DFT results

Calculations on Al incorporated on the Co sublattice (AlCo) (next to 8 Ga) in tetragonal Co3ZnGa2 (space group P4/mmm, #123) (site fraction 1/12) with SOGGA (remark: doubtful: the average over energy may be far from the value at the Fermi level itself, and can even change the other way) yield an electronic DOS in a window of about ±0.4 eV centered on the Fermi energy of 0.602 states/eV per atom.
With r²SCAN-L, we obtain for Ca incorporated on the La sublattice (CaLa) in rhombohedral La2RuNi3 (space group R-3m, #166) (site fraction 1/8) an electronic DOS in a window of about ±0.4 eV centered on the Fermi energy of 0.822 states/eV per atom.
With HLE17, we obtain for Cd substituting for Nb in D022 NbPd3 (space group I4/mmm) (20% Cd) an electronic DOS in a window of about ±0.4 eV centered on the Fermi energy of 0.600 states/eV per atom.
With GGA-PBEsol, we obtain for orthorhombic NiPdSe2 (space group Pnnm, #58) an electronic DOS in a window of about ±0.4 eV centered on the Fermi energy of 0.637 states/eV per atom and a formation energy referenced to the P63/mmc phases of PdSe and NiSe of 24.87 meV atom⁻¹.
With r²SCAN+SOC, we obtain for Hf incorporated on the Nb sublattice (HfNb) (site 2 of 4) in trigonal Nb4MoCN4 (space group P3m1, #156) (site fraction 1/16) an electronic DOS in a window of about ±0.4 eV centered on the Fermi energy of 0.213 states/eV per atom.
With HSE, we obtain for the neutral La self-interstitial (La_i) in hexagonal LaAg3Zn2 (space group P6/mmm, #191) (simulation box of 36 atoms) (remark: doubtful: a label or description may not fit the structure that was computed) an electronic DOS in a window of about ±0.4 eV centered on the Fermi energy of 0.399 states/eV per atom.
Calculations on Zn incorporated on the Ag sublattice (ZnAg) in monoclinic Pt2AgB (space group P21/m, #11) (site fraction 1/8) with GGA-PBEsol yield an electronic DOS in a window of about ±0.4 eV centered on the Fermi energy of 0.257 states/eV per atom.
Calculations on W incorporated on the Mo sublattice (WMo) in tetragonal ordered Ta0.5Nb0.5Mo (space group P4/mmm, #123) (12.5% W substitution) with r²SCAN+SOC yield an electronic DOS in a window of about ±0.4 eV centered on the Fermi energy of 0.725 states/eV per atom.